| compound | symmetry | case | experiment | functional | remark | result |
|---|---|---|---|---|---|---|
| MgTa3N4 | P63/mmc | (10-10) surface | - | r2SCAN | - | work function 4.25 eV |
| CuO | P42/mmc | temperature: 300 | CuO (C2/c): thermal conductivity 13.5 W/(m K) (298 K) | Boltzmann equation in r2SCAN+U | without scattering by spins | mean phonon thermal conductivity κph at 300 K calculated using r2SCAN with a Hubbard U correction 56.4 W m-1 K-1; minimum over directions of the lattice thermal conductivity κl at 300 K from Boltzmann transport using r2SCAN with a Hubbard U correction 32.45 W m-1 K-1; lattice thermal conductivity anisotropy κ_max/κ_min at 300 K (r2SCAN+U, BTE) 2.11 |
| MoTe3O9 | P31c | - | - | PBEsol | - | orientation-averaged dn/dp 42.82 10⁻³ per GPa; maximum stress-optic coefficient 10.95 per TPa; maximum M2 (longitudinal acoustic mode) 99.27 10⁻¹⁵ s³/kg; maximum Brillouin figure of merit n⁷p²/(ρv) 1873.7 10⁻⁹ m² s/kg |
| hexagonal Mn3Sn | P63/mmc | - | - | r2SCAN+DMFT at 600 K with a fixed double counting, paramagnetic, with an assumed rate for phonons | - | dc resistivity ρ at T = 600 K (DMFT) 207 μΩ cm; paramagnetic-state thermoelectric power at 600 K from dynamical mean-field theory 6 μV/K |
| potassium aluminum antimonide (KAlSb4) | Pnma | temperature: 600, bands: hse06, carriers: electrons, doping: 19 | - | AMSET without the carriers' screening of phonons (r2SCAN's bands fitted to HSE06's, with spin-orbit coupling) | - | Fröhlich scattering rate for electrons in the pristine material at 600 K 31.2 per ps; electrical conductivity at an electron concentration of 10¹⁹ cm⁻³ and 600 K (AMSET) 248 S/cm; AMSET thermopower at n = 10¹⁹ cm⁻³ and T = 600 K -244 μV/K |
| Ta4C3S2 | P3m1 | - | - | r2SCAN | the magnetic order is undecided | largest atomic magnetic moment 0.24 Bohr magnetons; magnetic polarization J 0.03 T; spin polarization ratio at the Fermi energy (absolute value) 11 % |
| calcium gallium arsenide (CaGa4As4) | P-3m1 | - | - | r2SCAN, quasi-harmonic to first order | - | mean linear thermal expansion coefficient at 300 K from r2SCAN 9.1 ×10⁻⁶ K⁻¹; average linear thermal expansion coefficient from 300 to 1000 K calculated with r2SCAN 9.6 ×10⁻⁶ K⁻¹; mode-averaged Grüneisen parameter at 300 K calculated with the r²SCAN functional 1.04; r2SCAN thermal pressure coefficient at 300 K 1.76 MPa/K |
| YGa | Cmcm | - | - | r2SCAN | - | net magnetic moment μ 0.12 μB per atom |